Simulation summary

* Ca2Au3 (Immm): r²SCAN CIE 1976 lightness 80, CIELAB a* 2, color parameter b* 10, C* (CIELAB color) 11
* Ba2Pd3CuGa4 (P-4m2): r²SCAN ⟨V_Bader⟩(Ba) 25.1 Å^3, ⟨V_Bader⟩(Pd) 23.6 Å^3, ⟨V_Bader⟩(Cu) 17.5 Å^3, ⟨V_Bader⟩(Ga) 18.1 Å^3
* YbNi2F8 (C2, no. 5): r2SCAN+U size of the spin moment per ytterbium atom with spin-orbit interaction included 0.89 Bohr magnetons
* Cs2PaBr2Cl4 (C2/m, no. 12): r2SCAN+rVV10 shifted to the HSE06 gap RI at 589 nm (24° from the c axis) 1.72, b-axis refractive index at 589 nm 1.73, n(589 nm) at 23° from the a axis 1.75